Simulation summary

We ran r2SCAN on Heusler AlTiFe2 and found that its density is 6.26 g/cm³, its formation energy with respect to competing phases is 40 meV per atom and its density of states at the Fermi energy is 0.57 per eV per atom.
We ran r2SCAN on Ga2InLa2 in Immm, orthorhombic and found that its net magnetic moment μ is 0.0 μ_B/atom.
We ran r2SCAN on TlCu2O4 in C2/c and found that its formation enthalpy is -0.7 eV/atom.
When thallium(I) orthoborate in P6_3/m, hexagonal is calculated with DD-r2SCANH with spin-orbit coupling, the calculated electronic band gap is 2.4 eV.
We ran PBE on V5B4S4 in Imm2, orthorhombic and found that its net magnetic moment μ is 0.0 μ_B/atom.
We ran r2SCAN on NiCoW2Si2 in P2_1/m, monoclinic and found that its atomic volume is 12 A^3/atom.
When Pd3Ni4V2Ti in Cm, monoclinic is calculated with r2SCAN, the formation enthalpy is -0.3 eV/atom.
When lithium rhenate(VII) in Cmcm, orthorhombic is calculated with HSE06, the calculated minimum vertical gap between the valence and conduction bands is 5.37 eV.
We ran r2SCAN on NpNiB4 in Cmmm and found that its density is 9.69 g/cm³, its formation energy with respect to competing phases is 52 meV per atom, its atomisation energy per atom is 6.13 eV/atom and its density of states at the Fermi energy is 0.38 per eV per atom.
When LuGeSe3 in R-3, rhombohedral (gap: HSE06, wavelength: 589, thickness: 500) is calculated with r2SCAN+rVV10 with independent particles and HSE06's gap, at 589 nm, the n(589 nm) is 3.04 and the birefringence at 589 nm is 0.447.
We ran PBEsol on Sm4Tl3Si2 in Cmmm and found that its density is 9.44 g/cm³ and its density of states at the Fermi energy is 0.46 per eV per atom.
When LISe in Pmc2_1, orthorhombic (non-spin-polarized) is calculated with r2SCAN, the atomic volume is 26 A^3/atom.